| formula | space group | case | method | d(F–C) to the closest C atom [Å] | F–C stretching force constant for the nearest C atom [eV/Å²] | 2nd shortest F-C interatomic distance around F [Å] | bond-stretching force constant between fluorine and its 2nd closest carbon atom [eV/Å²] | distance from F to each of its 3rd to 4th closest C neighbors [Å] | k_stretch(F–C) for the 3rd–4th nearest C [eV/Å²] |
|---|---|---|---|---|---|---|---|---|---|
| C | Fd-3m | F on C's site, neutral, 1 unpaired electron | DFT-r2SCAN | 1.36 | 22.8 | 1.99 | 6.4 | 2.01 | 7.0 |